[HSE06] Si, substitutional Mn dopant (MnSi), charge 0, spin 3/2, about C3v symmetry, nucleus: Si with 4 Si at 2.33 to 2.36 Å, 3.96 Å from the atom with the most spin, mean of 3 alike (remark: may be spin-contaminated; the isotropic part lacks core polarization): isotropic HFCC of ²⁹Si = -7.38 MHz, anisotropic HF interaction constant b for ²⁹Si (defined by A∥ = a + 2b) = -0.89 MHz
[HSE06] 4H-SiC, N–O complex (N(i)–O(i)), 4H polytype, charge 0, spin 1/2, about Cs symmetry, nucleus: Si with 1 N at 1.72 Å and 3 C at 1.84 to 1.88 Å, 1.72 Å from the atom with the most spin (remark: this charge is never the stable one; the isotropic part lacks core polarization): isotropic HFCC of ²⁹Si = 14.2 MHz, anisotropic HF interaction constant b for ²⁹Si (defined by A∥ = a + 2b) = -0.14 MHz
[DD-PBE0 on HSE06 geometries] beta-Si3N4, Fe interstitial (Fe(i)), charge +2, spin 2, about Ci symmetry, nucleus: Si with 4 N at 1.72 to 1.78 Å, 3.47 Å from the atom with the most spin, mean of 2 alike, the highest in isotropic coupling's size of 3 such (remark: the isotropic part lacks core polarization): isotropic HFCC of ²⁹Si = 0.39 MHz, anisotropic HF interaction constant b for ²⁹Si (defined by A∥ = a + 2b) = -0.33 MHz